First-principles data

| crystal | space group | case | theory | average displacement of first-nearest-neighbor atoms away from the defect site [Å] | maximum host-atom displacement [Å] |
|---|---|---|---|---|---|
| Ba₂TiMoO₆ | P4/mmm | neutral Ti_Ba center, simulation box of 30 atoms | DFT (PBEsol) | -0.049 | 0.269 |
| GeBi$_{2}$Sb$_{2}$Te$_{7}$ | P$\bar{3}$m1, #164 | neutral Te-on-Bi antisite defect, 36-atom cell | rev-vdW-DF2 | -0.022 | 0.088 |
| zinc-blende aluminum monophosphide | F$\bar{4}$3m, #216 | neutral Al-site vacancy, 32-atom cell | DFT (PBE) | -0.030 | 0.030 |
| rutile-type vanadium difluoride | - | neutral F-site vacancy, 24-atom cell | DFT (PBE) | -0.087 | 0.112 |
| Pb$_{8}$SSe$_{3}$Te$_{4}$ | C2/m, #12 | neutral S-on-Se antisite defect (site 1 of 2), 32-atom cell | DFT (PBEsol) | -0.058 | 0.062 |
| Hf2CN | R-3m | neutral N vacancy, 28-atom cell | DFT (PBEsol) | 0.056 | 0.060 |
| Ag2S | Cmcm | neutral Ag-on-S antisite, under -1% of biaxial strain in the (001) plane, 24-atom cell | DFT (PBEsol) | 0.022 | 1.046 |
| MgAl$_{3}$ | Cmmm, #65 | neutral Al-site vacancy (next to 8 Al and 4 Mg), 32-atom cell | DFT (PBEsol) | -0.022 | 0.083 |
| alpha-MgPd$_{3}$ | - | neutral Pd-site vacancy (site 2 of 3), 32-atom cell | DFT (PBE) | -0.030 | 0.060 |
| FeTaO4 | P21/c | neutral Ta vacancy, 36-atom cell | DFT (PBE) | 0.193 | 0.381 |
| In3Ga2Al3N8 | P3m1 | neutral Ga-on-In antisite (site 1 of 3), 48-atom cell | DFT (PBE) | -0.160 | 0.182 |
| YNbC$_{2}$ | R$\bar{3}$m, #166 | neutral Y-site vacancy, 28-atom cell | DFT (PBE) | 0.068 | 0.080 |
| YBiGa$_{2}$O$_{6}$ | R3, #146 | neutral Ga-site vacancy (site 1 of 2), 30-atom cell | DFT (PBE) | 0.242 | 0.406 |
| ScV$_{4}$N$_{5}$ | P4/mmm, #123 | neutral N-site vacancy (4-fold site), 30-atom cell | DFT (PBEsol) | -0.046 | 0.163 |
| WMoO$_{6}$ | Amm2, #38 | neutral W-on-Mo antisite defect, 32-atom cell | rev-vdW-DF2 | 0.019 | 0.035 |
| ZrVAl$_{6}$ | P4/mmm, #123 | neutral Zr-site vacancy, 32-atom cell | DFT (PBEsol) | -0.070 | 0.102 |
| RbFeTe2 | C2/c | neutral Rb vacancy, 32-atom cell | DFT (PBE) | 0.048 | 0.226 |
| magnesium monosulfide | P6$_{3}$mc, #186 | neutral S-site vacancy (site 2 of 4), 48-atom cell | DFT (PBEsol) | -0.222 | 0.307 |
| TaMoS$_{3}$Te | P3m1, #156 | neutral Ta-site vacancy, 24-atom cell | r²SCAN+D3(BJ) | 0.063 | 0.089 |
| dicesium oxide | R$\bar{3}$m, #166 | neutral Cs-site vacancy, 36-atom cell | DFT (PBE) | 0.386 | 0.419 |
| GeSi$_{5}$N$_{8}$ | Pm, #6 | neutral Si-site vacancy (site 3 of 5), 28-atom cell | DFT (PBEsol) | 0.150 | 0.176 |
| TiTaNbO6 | C2/m | neutral Ta-on-Ti antisite, 36-atom cell | DFT (PBEsol) | 0.001 | 0.241 |
| InGaZnO4 | Imma | neutral O vacancy (next to 2 Ga, 1 In and 1 Zn), 28-atom cell | r2SCAN meta-GGA | -0.073 | 0.730 |
| HfNbC$_{2}$ | P4/mmm, #123 | neutral Hf-site vacancy, 32-atom cell | r2SCAN meta-GGA | 0.050 | 0.062 |
| WMoSe$_{3}$Te | P3m1, #156 | neutral W-site vacancy (next to 6 Se), 36-atom cell | PBE+D3(BJ) | 0.006 | 0.064 |
| YCuAs$_{2}$ | P4/nmm, #129 | neutral Y-site vacancy, 32-atom cell | r2SCAN meta-GGA | -0.028 | 0.163 |
| Sn$_{3}$SiGe$_{4}$ | P$\bar{4}$3m, #215 | neutral Si-on-Sn antisite defect, 32-atom cell | DFT (PBE) | -0.182 | 0.182 |
| Ga$_{3}$AlSb$_{4}$ | Pm, #6 | neutral Al-on-Ga antisite defect (site 2 of 6), 32-atom cell | DFT (PBE) | 0.004 | 0.006 |
| C15 ZrZn$_{2}$ | - | neutral Zn-site vacancy, 24-atom cell | DFT (PBEsol) | -0.062 | 0.064 |
| Cu$_{3}$Al | P4/mmm, #123 | neutral Cu-on-Al antisite defect, 32-atom cell | DFT (PBEsol) | -0.014 | 0.017 |
| SnGe$_{2}$SeTe$_{2}$ | P3m1, #156 | neutral Sn-site vacancy, 24-atom cell | DFT (PBE) | 0.122 | 0.396 |
| Zr3CN | R3c | neutral Zr vacancy, 30-atom cell | r2SCAN meta-GGA | 0.175 | 0.269 |